low-density a-InGaZnO₄ (ρ = 4.75 g/cm³), O atom (bonded to 1 In, 1 Ga and 1 Zn at 1.83 to 2.05 Å), quenched, defect-free, sample ID 1; r2SCAN with semicore states (remark: such values missed their lab check; a learned potential made the glass); C_Q (e²qQ/h) of ¹⁷O: 4.46 MHz
Al₃CuLa (space group I4mm), r2SCAN-relaxed structure; LAK + Boltzmann transport with a constant mean free path (remark: not checked against measurements); three-axis average of the transverse orbital MR at a field-mean free path product of 100 T nm: 0.78 %; three-axis average of the transverse orbital MR at a field-mean free path product of 1000 T nm: 25 %; three-axis-averaged longitudinal orbital magnetoresistance at Bλ = 100 T·nm: 0.35 %; three-axis-averaged longitudinal orbital magnetoresistance at Bλ = 1000 T·nm: 11 %